Calculated properties

Task: estimate the ωB97M-V/SMD//B3LYP-D4 with no outer waters result for the aqueous conversion of [Ni(C3H4N2)(OH)(H2O)4]⁺ (octahedral, triplet, ligand bound by 1 ring N, protonated at ring N) to [Ni(C3H3N2)(H2O)5]⁺ (octahedral, triplet, ligand bound by 1 ring N) (balanced by liquid water; ligand, in any protonation state: pyrazole) (remark: not checked against measurements).
Answer: standard Gibbs energy change (ΔG°, 25 °C) -1.3 kJ mol⁻¹

Q: What does rev-vdW-DF2 give for the reaction C2H2* → CHC* + H* on Co/Si-terminated CoSi(100)?
A: The C-H bond length in the transition state (breaking bond) is 1.78 Å, the TS imaginary mode frequency with a frozen slab (absolute value) is 605 cm⁻¹, the net Bader charge on the adsorbate in the activated complex is -1.59 e and the ZPE difference between transition state and initial state is -0.15 eV.

Q: What does r2SCAN+rVV10 give for the reaction GeCl2(g) + H* → GeHCl2* (insertion in a surface bond) at a surface Si atom on Si(110) surface covered with adsorbed hydrogen (1.25 nm² slab cell) (remark: not checked against measurements)?
A: The E_a (relative to the adsorbed state) is 1.25 eV, the TS energy vs. separated reactants is 0.73 eV, the reverse barrier is 1.67 eV and the overall activation energy, largest rise from any state to a later one is 1.25 eV.

Q: What does HSE06 (partly with r2SCAN force constants) + T-matrix and Boltzmann transport give for the B_Mg defect in MgO (magnesium monoxide) (off-centre B configuration, q = +1, n_def = 1 × 10^20 cm^-3, phonon–electron scattering omitted) (remark: the same calculation in r2SCAN missed its lab check on dopants that give free carriers; the defect's scattering is probably a little low)?
A: The phonon heat conductivity at a temperature of 200 K is 61.7 W/mK, the phonon heat conductivity at a temperature of 400 K is 31.4 W/mK and the phonon heat conductivity at a temperature of 600 K is 21.0 W/mK.

Q: What does PBEsol ΔSCF on r2SCAN+rVV10 geometries give for an O atom (in C5H2F6O2; bonded to C, and to Si of the surface; accepting an H bond from O) of reacted hexafluoroacetylacetone (enol) (turned into C6H5F6O2 (with CH3 from the slab, on Si)) on α-cristobalite SiO2(101) with 2.4 OSiMe3 and 2.4 OH per nm² (coverage 0.61 per nm²) (remark: its lab check passed, but had no case like this; one of several forms of this termination; other products may be lower)?
A: The O 1s core ionization energy (relative to the vacuum level of the surface with no adsorbate, calibrated using one experimental peak) is 537.39 eV and the binding energy offset of the oxygen 1s photoemission peak from the substrate's own peak is 0.16 eV.

Q: What does LC-ωPBE-D3(BJ)/SMD//B3LYP-D4 with no outer waters give for the ligand exchange reaction [Fe(H₂O)₆]³⁺ + C₃H₆NO₂⁻ → [Fe(C₃H₇NO₂)(OH)(H₂O)₄]²⁺ + H₂O in water (ligand, in any protonation state: L-alaninate) (remark: the same calculation in ωB97M-V/SMD missed its lab check; the method's mean absolute error on like measurements is 8.8 log units)?
A: The log10 of the stability constant at 25 °C is 25.1.

Q: What does HSE06 on r2SCAN+rVV10 geometries give for Ba:HfO₂ in the antipolar Pbca phase, 3.12 cation% Ba, with compensating V_O on 1.56% of O sites (in-plane lattice fixed to the polar phase's (001) plane at -3% biaxial strain, most stable orientation of this phase, one Hf₃₁BaO₆₃ special quasirandom structure) (remark: not checked against measurements)?
A: The energy relative to the polar o-phase (Pca2_1) film is -98.4 meV per formula unit.

Q: What does r2SCAN give for an O atom (neighbours Ga at 1.94 Å (which has 5 O), In at 2.20 Å (5 O), In at 2.23 Å (6 O); H at 1.81 Å; 1.81 Å from the defect) with the most spin in its sphere at an O vacancy holding two H (charge +1; as two H on metals; the missing O was bonded to 1 In and 2 Ga; nearest metals Ga at 1.8 Å, In at 2.4 Å, In at 3.1 Å, Ga at 3.3 Å and Ga at 3.4 Å) in amorphous In-Ga oxide (In:Ga = 1:2) (remark: a learned potential made the glass; this form is never the stable one in HSE06)?
A: The Fermi contact coupling A_iso of ¹⁷O is -113 MHz, the smallest-magnitude ¹⁷O A-tensor principal component is -47.0 MHz, the principal ¹⁷O HFCC (middle in magnitude) is -49.0 MHz and the principal ¹⁷O HFCC (largest in magnitude) is -244 MHz.

Q: What does transition-state theory with Eckart tunneling on r2SCAN-D4//ωB97X-D3(BJ) give for the gas-phase reaction of RhCl(PF₃)₂ with NH₃ giving the oxidative-addition product RhH(NH₂)Cl(PF₃)₂ (remark: the same calculation in ωB97M-V missed its lab check on rates; may be far slower at low pressure; the pair may be trapped as a complex)?
A: The log₁₀[k_∞(100 °C)/(cm³ molec⁻¹ s⁻¹)] is -17.5, the log₁₀[k_∞(200 °C)/(cm³ molec⁻¹ s⁻¹)] is -16.7, the log₁₀[k_∞(300 °C)/(cm³ molec⁻¹ s⁻¹)] is -16.1 and the log₁₀[k_∞(400 °C)/(cm³ molec⁻¹ s⁻¹)] is -15.7.

Task: estimate the r2SCAN-D4//ωB97X-D3(BJ) result for gaseous Ir(CO)(PF3) (name: carbonyl(trifluorophosphine)iridium) (remark: not checked against measurements; includes a large, rough spin-orbit shift).
Answer: adiabatic IE 8.05 eV and electron affinity (vertical) 1.36 eV

Task: estimate the r2SCAN+rVV10 + transition-state theory with a kT/h prefactor result for a Si DB backed by three Si atoms near the Si(001)/HfO₂ interface (0.7 Å into the Si from interface 2, the lower (001) face of Si against HfO2, total charge 0, reaction: Si• + HCl → Si-Cl + H) (remark: one path at one site in one model; the released atom ends up bonded, not free; the products have a lower arrangement; not checked against measurements).
Answer: log10 of the ZPE-corrected reverse rate constant in s⁻¹ at 125 °C 0.6 and log10 of the ZPE-corrected reverse rate constant in s⁻¹ at 400 °C 5.8

Task: estimate the r2SCAN result for an O atom (bonded to 4 In; 3.80 Å from the defect) (the higher in shift of 2 such) at interstitial H (charge -1; as a hydroxyl; nearest metals In at 2.9 Å, In at 2.9 Å, In at 2.9 Å, In at 3.0 Å and In at 3.0 Å) in amorphous In2O3 (remark: not checked against measurements; a learned potential made the glass; it may ionize in a larger cell; metals trap two of the electrons, and in HSE06 such forms are almost never as stable as charge +1; includes a lasting rearrangement of the glass; without the cell's charged background, about 0.2 eV higher per unit of positive charge; with the core hole its sign may differ).
Answer: initial-state O 1s core-level binding energy shift relative to the O average in the defect-free film 0.57 eV and O 1s BE shift (initial state only, same atom, defective minus pristine) 0.20 eV

Task: estimate the ωB97M-V//ωB97X-D3(BJ) result for the gas-phase dissociation MoEtCl⁻ (rearranged) → MoCl + C2H5⁻ (remark: not checked against measurements).
Answer: D(0 K) 3.77 eV

Task: estimate the r2SCAN on HSE06 geometries result for the (N_O + V_O) complex in hafnon (hafnium(IV) silicate) (charge +2, spin 1/2, about Cs symmetry, nucleus: O with 1 Si at 1.63 Å and 2 Hf at 2.14 to 2.19 Å, 2.95 Å from the atom with the most spin, mean of 2 alike).
Answer: N↑ − N↓ in the atom's Voronoi cell 0.006 electrons

Task: estimate the RPBE//rev-vdW-DF2 result for the reaction Ru(dmpd)2* → Ru(CH3C(CH)CHC(CH2)CH3)(dmpd)* + H* on Ru(10-15) (dmpd: 2,4-dimethylpentadienyl).
Answer: activation energy from the adsorbed reactant 0.06 eV and TS energy vs. gas-phase reactant -1.22 eV

Task: estimate the r2SCAN result for an In atom (neighbours O at 2.12, 2.13, 2.13, 2.16 and 2.18 Å; nearest metal Zn at 3.13 Å; 4.85 Å from the defect) at an O vacancy (charge +1; the missing O was bonded to 3 In and 1 Zn; nearest metals Zn at 1.9 Å, In at 2.1 Å, In at 2.6 Å, In at 2.6 Å and In at 3.2 Å) in amorphous indium gallium zinc oxide with an atomic ratio of In:Ga:Zn = 2:1:3 (remark: a learned potential made the glass; it may ionize in a larger cell; this form is never the stable one in HSE06).
Answer: s contribution to the local spin moment in the PAW sphere 0.003 electrons, p-orbital spin population in the atom's PAW sphere 0.002 electrons and d component of the site-projected spin magnetisation (PAW sphere) 0.001 electrons